DFT results

Fe-Ni compound Fe$_3$Ni$_2$ [P4/mmm], under biaxial strain of -1.2% in the (001) plane by PET-OMat-S (machine-learned potential) => volume 11.2 Å^3/atom